First-principles data

In2CdGeO6 (space group #148) / DFT-PBEsol / electron effective mass 0.16 electron masses
Sn2HfSSe5 (space group #156) / r²SCAN+rVV10 / electron effective mass 0.42 electron masses
AlLiC (space group #216) / mTASK / electron effective mass 0.24 electron masses
AgYSe2 (space group #113) / r²SCAN+D3(BJ)-ATM / electron effective mass 0.41 electron masses
ordered Cs0.5Rb1.5PtH2 (space group #38) / DFT-PBEsol / electron effective mass 0.35 electron masses
ordered LiMgSb0.5As0.5 (space group #99) / DFT-PBEsol / electron effective mass 0.27 electron masses
FrRbK2OCl2 (space group I4mm) / DFT-HSE06 / electron effective mass 0.42 electron masses
RhAgCdH6 (space group #216) / LMBJ / electron effective mass 0.71 electron masses
Ra4Ba2As3I3 (space group #2) / DFT-r2SCAN (remark: doubtful) / electron effective mass 0.47 electron masses
Al3As2Sb (space group I-4m2) / DFT (LDA) / electron effective mass 0.12 electron masses
Nb2Fe3Sn2 (space group R3m) / DFT-HSE06 / electron effective mass 0.33 electron masses
Bi2Te2O7 (space group #12) / BEEF-vdW / electron effective mass 0.71 electron masses